First-principles data

| Formula | Symmetry | System | Theory | Result |
|---|---|---|---|---|
| AuMoZr2 | #123 | - | hybrid DFT (HSE06) | volume 19 Å³/atom |
| Cr3Si-type RhNb3 | - | - | LDA (VWN) | density of states within about 0.2 eV of the Fermi level 0.804 states/eV per atom |
| InKSTe | #9 | on the lattice of AgInSTe | hybrid DFT (HSE06) | mean distance to the nearest neighbour 2.647 Å; mean distance from the K site to its 4 nearest neighbours 3.202 Å |
| YHTeSe | #6 | - | HSE06+D3 | mean distance from Se to its nearest neighbour 2.191 Å; mean distance from Te to its nearest neighbour 2.300 Å |
| ZrSc4N4 | #87 | - | DFT-PBEsol | energy of formation -1.8 eV/atom |
| AgH2N | #113 | - | SevenNet-l3i5+D3(BJ) (machine-learned potential) | lowest optical phonon at the zone centre (negative if imaginary) -115.7 cm⁻¹ |
| MgGeP2O8 | #12 | - | SevenNet-0 (machine-learned potential) | volume 11 Å³/atom |
| In3Al3Sb2As4 | P3m1 | -1% biaxial strain in the (11-20) plane | DFT-PBEsol | lowest optical phonon at the zone centre (negative if imaginary) 28.11 cm⁻¹ |